{"compound": "MgZnO2", "space_group": "Cmmm", "method": "rigid-ion Morse (force field)", "V/N [Å^3/atom]": 12.4}